First-principles data

We ran r2SCAN meta-GGA on SrCaCu₁₀ [No. 47] and found that its R(450 nm) is 55 %, its R(550 nm) is 63 %, its R(633 nm) is 65 % and its R(650 nm) is 68 %.
When BaInP [Pnma] is calculated with r2SCAN+rVV10, the elastic stiffness C11 is 74.5 GPa, the elastic stiffness C12 is 24.2 GPa, the elastic stiffness C13 is 24.5 GPa, the elastic stiffness C22 is 84.3 GPa, the elastic stiffness C23 is 33.4 GPa and the elastic stiffness C33 is 80.6 GPa.
We ran r2SCAN with spin–orbit coupling on Cs2B12H12 [Fm-3] and found that its spin splitting of the valence band is 0.00 meV, its linear-in-k valence-band spin-splitting parameter is 0.00 eV Å, its spin splitting ΔCB is 0.00 meV and its conduction-band spin-splitting coefficient α is 0.00 eV Å.
We ran r2SCAN meta-GGA on SrRhZn [P4/nmm] and found that its interband ε2 at 0.5 eV is 17, its interband ε2 at 0.75 eV is 20, its interband ε2 at 1 eV is 17, its interband ε2 at 1.25 eV is 17, its interband ε2 at 1.5 eV is 14 and its interband ε2 at 2 eV is 13.